DFT results

Bi3Tl3Ho10 (P-62m)
functional: r²SCAN+rVV10, for the best-conducting or the mean polarisation
remark: above a zero of ε1 at 0.13 eV that is too damped to count
lowest plasmon energy (best-conducting or mean polarization): 13.42 eV

Sc6BeTe2 (P-62m)
functional: r²SCAN+rVV10
rigidity modulus: 54 GPa
E: 131 GPa

Sr2Ta2O7 (strontium pyrotantalate) (Fd-3m), (110) face
functional: DFT-r2SCAN
remark: may be polar
γ_surf: 1.56 J m-2

ZrAsTe (Immm)
functional: r²SCAN+rVV10
formation energy from the elements: -1.04 eV/atom

ZrHf2N4(201) slab (Pnma)
functional: DFT-r2SCAN
remark: perhaps lowered by a distortion
γ_surf: 1.80 J m-2

In (indium) (Fm-3m), spin-orbit: if heavy
functional: anisotropic Eliashberg theory in r²SCAN
anisotropic Migdal–Eliashberg critical temperature Tc (r²SCAN, SOC-corrected where applicable): 5.8 K

CoTcLa6 (P2_1/m)
functional: r²SCAN+rVV10
theoretical density: 6.89 g cm⁻³
energy relative to competing phases: 27 meV/atom
cohesive energy per atom: 4.63 eV/atom
electronic density of states at the Fermi level N(EF): 0.83 per eV per atom

Mn3LiI8 (R-3m)
functional: DFT-HSE06
calculated VBM–CBM gap: 0.00 eV

AlGaMgTe4 (I-4)
functional: DFT-r2SCAN
BTE-calculated LTC along the a axis at 300 K using r2SCAN: 4.58 W/m·K
phonon thermal conductivity along b at 300 K from r²SCAN Boltzmann transport calculations: 4.58 W/m·K
c-axis phonon thermal conductivity κph at T = 300 K (Boltzmann transport equation, r²SCAN meta-GGA): 6.21 W/m·K
MFP below which phonons contribute 50% of κ_lat at 300 K (r²SCAN, BTE): 93.2 nm
isotopically pure average lattice thermal conductivity at 300 K (r2SCAN, BTE): 5.25 W/m·K
four-phonon contribution to the total scattering rate of heat-carrying phonons at 300 K (BTE, r2SCAN): 8.6 %

Li8Ag (I4/mmm), spin-orbit: if heavy
functional: r²SCAN with the coupling to phonons
γ (r2SCAN, with SOC correction if any): 13.30 mJ/(mol K²)

Cu2CdSiSe4 (Pmn21)
functional: HSE06 with spin-orbit coupling, on the junction's k-mesh
calculated band gap of the junction material with spin-orbit coupling: 1.57 eV

Bi2Ca2Sr2O (I4/mmm)
functional: DFT-HSE06
calculated VBM–CBM gap: 1.34 eV

CdAgTlTe3 (Cm)
functional: DFT-HSE06
calculated VBM–CBM gap: 0.24 eV

ZnN4H8Cl2 (C2/m)
functional: r²SCAN+rVV10
rigidity modulus: 17 GPa
E: 44 GPa

AuNaGe (Imm2)
functional: DFT-r2SCAN
formation energy from the elements: -0.33 eV/atom

Sr5Al5Si (P-6m2)
functional: DFT-r2SCAN
magnetization M: 0.00 μB per atom

In7Pt3 (Im-3m)
functional: DFT-PBEsol
magnetization M: 0.00 μB per atom

ZrPbO4 (P2_12_12)
functional: DFT-HSE06
calculated VBM–CBM gap: 2.67 eV

AlAu2LaGe (P4/nmm)
functional: DFT-r2SCAN
magnetization M: 0.00 μB per atom

Ta2BaKO6 (Fm-3m)
functional: DFT-r2SCAN
volume per atom: 13.2 Å3/atom

ZnMg2As2 (P3m1), temperature: 900, carriers: electrons, doping: 19
functional: r²SCAN's bands with HSE06's correction to the gap (with spin-orbit coupling)
calculated E_gap with SO coupling: 1.08 eV

SnMnCdO4 (P4_122)
functional: r²SCAN+U
calculated smallest direct gap: 0.45 eV

Pr2NCl(0001) slab (P6_3/mmc)
functional: r²SCAN+rVV10
γ_surf: 0.83 J m-2

Mg3CdS4 (R-3m)
functional: HSEsol
ε(0): 17.0

LaBiSb (P4/nmm)
functional: r²SCAN+rVV10, for the best-conducting or the mean polarisation
remark: above a zero of ε1 at 3.10 eV that is too damped to count
lowest plasmon energy (best-conducting or mean polarization): 14.06 eV

HfMgN2 (I4_1/amd)
functional: Boltzmann equation in r²SCAN+rVV10
relative coherence contribution to the lattice thermal conductivity at 300 K (BTE, r2SCAN): 1.76 %
mean relative phonon linewidth at 300 K (BTE, r2SCAN): 1.50 %
average lattice thermal conductivity at 300 K (r2SCAN+rVV10): 17.1 W/m·K

Bi3InSe6 (R3m), (10-17) surface
functional: r²SCAN+rVV10
γ_surf: 0.48 J m-2

Nb4SiC2 (Cmcm)
functional: r²SCAN, harmonic
frequency of the lowest-lying optic mode at the Brillouin-zone centre (r²SCAN, imaginary taken as negative): 78 cm⁻¹
ω_max(Γ) (r2SCAN, no LO-TO splitting): 648 cm⁻¹
lowest wavenumber of the cell-doubling phonons calculated with r2SCAN (negative if imaginary): 53 cm⁻¹
largest imaginary phonon frequency (r2SCAN, given as negative, 0 if none): 0 cm⁻¹
max. phonon freq. (r2SCAN): 648 cm⁻¹
average phonon frequency (r2SCAN): 328 cm⁻¹

ZrSr6O8(311) slab (Fm-3m)
functional: DFT-r2SCAN
remark: may be polar
γ_surf: 1.19 J m-2

CsTe2O6 (R-3m)
functional: DFT-r2SCAN
rigidity modulus: 74 GPa
E: 184 GPa

gadolinium aluminate perovskite (Pnma)
functional: Boltzmann equation in r²SCAN
remark: without scattering by spins
lattice thermal conductivity anisotropy ratio κ_max/κ_min at 300 K (BTE, r2SCAN): 1.28
κ_lat along the lowest-conductivity axis (T = 300 K, BTE, r²SCAN): 8.68 W/m·K
κl,avg at T = 300 K (r²SCAN): 9.9 W/m·K

Al8MgCa3 (R3m)
functional: DFT-r2SCAN
rigidity modulus: 37 GPa
E: 92 GPa